Computed values

Calculations on a Cl atom (bonded to Ti, and to 2 Hf of the surface) of intact adsorbed TiCl4 on clean monoclinic HfO2(001) slab (coverage 0.95 per nm²) with r2SCAN on r2SCAN+rVV10 geometries (remark: the surface is metastable, as it has a lower form; at best metastable, as a reacted form is lower) yield a ground-state Bader charge of Cl of -0.66 e, an atoms-in-molecules (AIM) charge on Cl with the core vacancy present and its charge counted of 0.01 e and a ΔN_Bader of the adsorbate (core-hole state minus ground state, overestimates charge transfer) of 0.21.